Calculated properties

Q: What does r2SCAN+rVV10 give for a Cl atom (bonded to Hf, and to 2 La of the surface) of intact adsorbed HfCl4 on hydroxylated hexagonal La2O3(0001), with 10.0 OH per nm² (coverage 0.83 per nm²) (remark: one of several forms of this termination; the surface is metastable, as it has a lower form; a bond of the surface opens)?
A: The Cl-Hf bond distance is 2.56 Å, the shortest Cl–La_surf bond distance is 3.22 Å, the d_max(Cl–La_surf) is 3.47 Å and the z − z(top heavy atom of the adsorbate-free surface) is 0.8 Å.

Q: What does r2SCAN+rVV10 give for a Cl atom (bonded to Hf, and to Ru of the surface; one of 2 alike) of intact adsorbed HfCp2Cl2 on bare Ru(0001) (coverage 0.99 per nm²) (remark: partly dissociated, with a bond stretched by over 18%)?
A: The Cl-Hf bond distance is 2.56 Å, the adsorbate–substrate bond distance d(Cl–Ru) is 2.46 Å and the z − z(top heavy atom of the adsorbate-free surface) is 2.4 Å.

Q: What does r2SCAN+rVV10 give for a Cl atom (in Cl3Hf; bonded to Hf) of reacted HfCl4 (split into Cl3Hf (on O and Y) and Cl (on Y)) on clean (111) facet of bixbyite-structured Y2O3 (coverage 0.52 per nm²) (remark: other products may be lower)?
A: The Cl-Hf bond distance is 2.37 Å and the z − z(top heavy atom of the adsorbate-free surface) is 2.9 Å.